First-principles data

Within HSE06+D3, ZrPt2Se5Te (space group Cm) is found to have a volume per atom of 24.3 Å3/atom.